Simulation summary

According to r2SCAN, MnInAlS4 [I-4] has an incompressibility of 39 GPa.

At the r2SCAN+U level, BaNpO3 [Pm-3m] shows a largest spin magnetic moment in an atom-centered sphere of 2.59 μB.